First-principles data

Q: What does revPBE give for the (111) surface of AuCu3-type ScIn3 in Pm-3m (10.3 Å film) (remark: doubtful: it includes the strain energy of another functional's geometry)?
A: The surface energy is 0.40 J/m².

Task: estimate the PET-OMat-S+D3(BJ) (machine-learned potential) result for the (110) surface of rock-salt KCl in Fm-3m (6.6 Å film).
Answer: surface energy 0.37 J/m²
As measured, KCl (Fm-3m) has a mean surface energy of 0.11 J/m² (298 K).

Q: What does MACE-MPA-0 (machine-learned potential) give for monoclinic ordered Hf₀.₅Ti₀.₅Si (010) in P2₁/m, monoclinic (3.7 Å film)?
A: The surface energy is 1.80 J/m².

Q: What does WC give for monoclinic PdTiSi₂ (010) in P2₁/m, monoclinic (7.0 Å film)?
A: The surface energy is 1.63 J/m².